Simulation summary

PBEsol gives VGaO$_2$ [R$\bar{3}$m] a DOS near E$_F$ (about ±0.2 eV) of 0.626 states/eV per atom and a Fermi-surface average of v$_F$ of 3.109 10⁵ m/s. MN15-L predicts that Y$_2$CrMoCSi$_2$ [Cm] has a DOS near E$_F$ (about ±0.2 eV) of 0.312 states/eV per atom. HSE06 predicts that PuAs [Fm-3m] has a DOS near E$_F$ (about ±0.2 eV) of 1.299 states/eV per atom, a spin polarization ratio near the Fermi energy of 99.73 % and a largest atomic spin magnetic moment of 4.882 μB. In the lab, PuAs (Fm-3m) shows an ordered moment of 0.58 μB (for Pu). PBEsol predicts that TiWCo2Si4 [P2/m] has a DOS near E$_F$ (about ±0.2 eV) of 0.611 states/eV per atom and a largest atomic spin magnetic moment of 0.135 μB. r2SCAN gives Nb$_2$CoCu [I4/mmm] a DOS near E$_F$ (about ±0.2 eV) of 0.848 states/eV per atom, a Hill-averaged shear modulus G$_H$ of 47.25 GPa, a Young's modulus E in the Hill approximation of 130.8 GPa, a C11 of 220.3 GPa, a C12 of 207.6 GPa and a C13 of 146.1 GPa. MS1 gives EuGe2-type barium disilicide (-0.75% biaxial strain in the (11-20) plane) a DOS near E$_F$ (about ±0.2 eV) of 0.226 states/eV per atom, a Fermi-surface average of v$_F$ of 5.589 10⁵ m/s, an energy relative to the unstrained structure of 1.222 meV per atom and a half-trace of the in-plane stress tensor (compression negative) of -0.898 GPa. HSE06 gives Cu$_3$Tl$_2$SeS [R3m] a DOS near E$_F$ (about ±0.2 eV) of 0.185 states/eV per atom. PBEsol predicts that SrTiSb [I4/mmm] has a DOS near E$_F$ (about ±0.2 eV) of 1.068 states/eV per atom.